{"formula": "TiNbO4", "sg": "I-4m2", "case": "uniaxially strained by -1% along [001]", "xc": "SevenNet-0 (machine-learned potential)", "V/N [Å³/atom]": 12.6}
{"formula": "ScHfAl", "sg": "P4/nmm", "case": "lattice fixed to that of ScHfSn", "xc": "DFT-r2SCAN", "resistivity ρ at 300 K [μΩ·cm]": 77.5}